According to DFT-LDA, P42/nmc Hf0.5Zr0.5O2 with S replacing 1.56% of the anions (stress-free, Hf16Zr16O63S SQS supercell, one configuration) (remark: not checked against measurements) has an average ion-clamped dielectric constant ε∞ of 5.45.
According to DFT-LDA, tetragonal (P42/nmc) Hf0.5Zr0.5O2 co-doped with La on 6.25% and Y on 6.25% of the cation sites, with compensating vacancies on 3.12% of the O sites (stress-free, Hf14Zr14La2Y2O62 SQS supercell, one configuration) (remark: not checked against measurements) has an average ion-clamped dielectric constant ε∞ of 5.27.
According to r2SCAN meta-GGA, Y/P co-doped tetragonal HfO2 (P42/nmc) with 3.12% Y and 3.12% P on the cation sites (stress-free, Hf30YPO64 SQS supercell, one configuration) (remark: not checked against measurements; the tetragonal cell is distorted, and is tetragonal only on average; the cell is held, and may deform if free) has an average ion-clamped dielectric constant ε∞ of 4.63.
According to DFT (PBEsol), polar Pca2₁ HfO2 with cation-site fractions of 6.25% Ba and 12.5% Nb (stress-free, Hf26Nb4Ba2O64 SQS supercell, one configuration) (remark: not checked against measurements) has an average ion-clamped dielectric constant ε∞ of 5.42.